DFT results

Compound, Symmetry, System, experiment, Method, Remark, Result
Zr3Si3N8, "R3, rhombohedral", "neutral nitrogen monovacancy (next to 3 Si), 28-atom supercell, referenced to the pure elements", -, DFT-PBEsol, -, ΔEf 4.6 eV
Ru2GeSi, "P21, monoclinic", "(100) slab, film 4.8 angstroms in thickness", -, DFT-PBE, doubtful: it includes the strain energy of another functional's geometry, surface energy per unit area 1.6 J m-2
Ta5B6, Cmmm, "N substituting for B (site 3 of 3), 16.7% N", -, DFT-PBE, -, "near-Fermi-level density of states (DOS, window half-width ≈ 0.4 eV) 0.275 states/eV per atom"
NaCl-type tin telluride, -, "(001) slab, film 16.0 angstroms in thickness", bulk SnTe (Fm-3m): band gap 0.18 eV, HSEsol, -, calculated Eg (direct) 0.575 eV
Al2Ga2InSb5, "R3m, rhombohedral", "(11-20) slab, film 6.6 angstroms in thickness", -, PET-MAD-S 1.6 (machine-learned potential), -, surface energy per unit area 0.6 J m-2
reidite (ZrSiO4), I41/a, "(001) surface, 8.0 Å film", -, DFT-PBE, -, conduction band minimum below the vacuum level 3.4 eV
SnTiS4, "P2/m, monoclinic", -, -, PBE+D3(BJ), -, average interlayer spacing 5.582 Å
LiCuAg6O4, I222, -, -, MACE-MPA-0 (machine-learned potential), -, Debye temperature ΘD from the average sound velocity 222.6 K
MgCd4HgS6, Cm, -, -, DFT-PBEsol, -, directionally averaged hole effective mass (harmonic mean) 0.346 m0
marcasite-type iron diselenide, -, -, band gap 0.9 eV, DFT-PBEsol, -, calculated max. energy gap near EF 0.348 eV; calculated energy gap between occupied and unoccupied states 0.348 eV
lanthanum lutetium oxide, "Pnma, orthorhombic", "(001) slab, film 5.8 angstroms in thickness", -, DFT-PBE, -, conduction band minimum below the vacuum level 2.2 eV
Ti3Co3GeSi2, P31m, "neutral Ti vacancy, 27-atom cell, from the pure elements", -, PET-MAD-S 1.6 (machine-learned potential), -, ΔEf 3.1 eV
B2AsSb, "P3m1, trigonal", -, -, DFT-PBE, -, highest phonon frequency at q = 0 for the cell used in the calculation 675.8 1/cm
MoWS2Te2, "Cm, monoclinic", -, -, DFT-r2SCAN, -, directionally averaged hole effective mass (harmonic mean) 0.896 m0
Ge2STe, "Cm, monoclinic", "(010) slab, film 8.0 angstroms in thickness", -, HSE06@PBE, -, calculated Eg (direct) 1.309 eV
monoclinic lithium metaborate, -, "(010) slab, film 4.4 angstroms in thickness", -, PET-OMat-S (machine-learned potential), -, surface energy per unit area 0.9 J m-2